First-principles data

* Au₂PtY [I4/mmm], (100) surface plane, d_slab = 8.1 Å: PBEsol density of electronic states g(E) within roughly 0.2 eV on either side of the Fermi level 0.535 states/eV per atom
* Ti2MoGe6 [C222], (001) surface, 20.1 Å film: LDA density of electronic states g(E) within roughly 0.2 eV on either side of the Fermi level 0.570 states/eV per atom